Simulation summary

RuPSe (#14) / sX-LDA / computed E_g 0.51 eV
strontium orthovanadate (#166), Nb at the Sr position (10-fold site), 1/6 substitution / r²SCAN+rVV10 / substitutional energy 5.85 eV